Q: What does rev-vdW-DF2 give for the bond scission of adsorbed CHNH that gives HCN* and H* on ruthenium (0001) (remark: not checked against measurements)?
A: The ΔE of reaction with adsorbates at infinite separation is -0.05 eV.

Task: estimate the r2SCAN-D4//ωB97X-D3(BJ) result for the gas-phase dissociative ionization e⁻ + CoOI2 → CoOI⁺ (rearranged) + I + 2 e⁻ (remark: not checked against measurements; includes a large, rough spin-orbit shift; a ground state's spin is unsure; an electronic state is unsure).
Answer: reaction threshold energy from thermochemistry at 0 K 10.71 eV

Task: estimate the r2SCAN+rVV10 result for the reaction O-Mo(NtBu)2(NMe2)* + H2O → O-Mo(NtBu)(NHtBu)(NMe2)(OH)* (addition across a double bond; following O-H* + Mo(NtBu)2(NMe2)2 → O-Mo(NtBu)2(NMe2)* + HNMe2; the grafted Mo is bonded to one O of the surface) on α-cristobalite SiO₂(101) with 4.9 single Si-OH groups per nm² (surface supercell of 1.63 nm²) (remark: not checked against measurements).
Answer: E_ads before reaction (negative = bound) -0.24 eV, ΔE_rxn from the separated reactants to the product -0.09 eV and product energy referenced to the separated reactants, at the energetically preferred site found -0.43 eV

Task: estimate the transition-state theory on optB88-vdW//r2SCAN+rVV10 result for the reaction [C4H10O3P]H* + MoO2Cl2 → [C4H10O3P]MoOCl2(OH)* at a full inhibitor layer of butylphosphonic acid (bound by BuPO3H2 + OH* → PC4H10O3* + H2O; 4.5 per nm²), less one molecule per cell, on hydroxylated m-ZrO₂(1̄11) slab carrying 4.5 bridging OH per nm² (cell footprint 1.33 nm², gas pressure set to 10 Pa) (remark: not checked against measurements; a chelated product may be lower; an unconfirmed saddle; the product can fall back, so it assumes a further step that takes 1 s; the reference layer relaxed to a lower form; with estimated vibrations).
Answer: log10(net TOF / s⁻¹) at 250 °C, without competing reactions -12.2, log10(net TOF / s⁻¹) at 400 °C, without competing reactions -12.8 and log10(net TOF / s⁻¹) at 550 °C, without competing reactions -13.1